DFT results

## HfPt3 (space group P6_3/mmc), (10-12) surface
r²SCAN results
work function φ: 4.66 eV

## RhPb2 (space group I4/mcm), (110) surface
GGA-PBE results
work function φ: 3.93 eV

## Hf2Au (space group I4/mmm), (001) surface
r²SCAN results
work function φ: 4.52 eV

## Zr2ReRh (space group Fm-3m), (211) surface
r²SCAN+rVV10 results
work function φ: 3.65 eV